Simulation summary

At the rev-vdW-DF2 level, the reaction Ir(MeCp)* + H* → Ir* + MeCpH* on Ir(111) (MeCpH: 1-methylcyclopentadiene) (remark: this method missed its lab check; the saddle is only one stage's, and another may be higher; a much lower path may exist; DFT didn't follow the whole path) shows an activation barrier from reactants adsorbed at infinite separation of 1.92 eV.
According to DD-RSH-CAM, a ruthenium-for-zirconium substitution (RuZr) in ferroelectric orthorhombic ZrO2 (remark: less sure for a partly filled d or f shell) has a (+/0) defect level above the top of the valence band of 2.52 eV, a (+/0) defect level below the bottom of the conduction band of 3.95 eV, a (0/-) defect level above the top of the valence band of 3.21 eV, a (0/-) defect level below the bottom of the conduction band of 3.26 eV, a (-/2-) defect level above the top of the valence band of 4.46 eV and a (-/2-) defect level below the bottom of the conduction band of 2.01 eV.
According to RPBE, Si dangling bond back-bonded to two Si and one O near the HfO2/Si(001) interface (0.4 Å into the Si from interface 1, the upper (001) face of Si against HfO2, total charge 0, reaction: Si• + HF → Si-F + H) (remark: one path at one site in one model; the released atom ends up bonded, not free; an end point may not be fully relaxed; the reactants have a lower arrangement; not checked against measurements) has an energy difference between final and initial states, E_f − Ei of -1.04 eV.
At the PBE0-D3(BJ)//ωB97X-D3(BJ) level, the gas-phase dissociation IrCp(CO)(PH3) → IrCp(PH3) + CO (remark: not checked against measurements) shows a BDE(0 K) of 3.21 eV.